Simulation summary

Hg₂P₃Cl(100) slab [C2/c]
functional: the study of adsorption in HSE06 (starting from r2SCAN+rVV10's structures)
adsorption energy of CO by HSE06: -0.04 eV

Si: silicon with 2 N and 1 H added, in charge state +1, structure c59c39
functional: our DFT code (PBEsol)
energy from the start: -1.62 eV

YCuSe₂ [P3m1]
functional: r²SCAN
energy of formation: -1.42 eV/atom

germanium containing 10^20.1 gallium atoms per cm³ and grown at 700 °C
functional: VASP (PBEsol with hybrid band edges)
log10 of the holes per cm³: 20.10
log10 of the compensating charge per cm³: 12.85
log10 of the solubility per cm³: 20.49
supersaturation: -0.244 eV

TaRuH [Pmma]
functional: r2SCAN+rVV10
calculated band gap: 0.00 eV

MgZnO₂ [I4₁/amd]
functional: r²SCAN
electronic permittivity by r2SCAN: 3.81

Ti₂N₂S [P3̄m1]
functional: r²SCAN
volume: 12.1 Å³/atom

YBiO₄ [I4₁/amd]
functional: r2SCAN+rVV10
density: 6.50 g/cm³
energy above competing phases: 220 meV/atom
cohesive energy: 5.11 eV/atom

LaTbNi2Si4 [Amm2], (011) surface
functional: the study of adsorption in HSE06 (starting from PBEsol's structures)
adsorption energy of N by HSE06: -1.28 eV

LuMg₂ Laves phase
functional: r²SCAN
energy of formation: -0.05 eV/atom

zinc-doped GaAs containing 25 mol% GaP, with a dopant concentration of 10^20.7 cm⁻³, grown at 1000 °C and anion share 0
functional: VASP (PBEsol)
log10 of the solubility per cm³: 20.25

F|Ge1Si1|H at +0.9% strain with 15×10¹² electrons per cm²
functional: r²SCAN
Stark shift of the gap: 33 meV

CoNbO₄ [C2/m]
functional: r2SCAN+rVV10
density: 5.13 g/cm³
energy above competing phases: 54 meV/atom
cohesive energy: 6.09 eV/atom

LaGdAc₂O₆ [C2/m]
functional: r²SCAN
remark: the magnetic order is undecided
largest atomic moment: 6.84 μB
magnetisation: 0.00 T
lead of parallel spins over the best other order: 0.0 meV per magnetic atom

LaNiZn [P6̄2m], H interstitial
functional: r²SCAN
binding energy of one added H atom: 0.39 eV
volume that one added H atom takes up: 2.2 Å³
change of the cell's net moment with one H atom added: 0.00 μB

Li₂ZnSb [Fm3̄m]
functional: r²SCAN
calculated band gap: 0.00 eV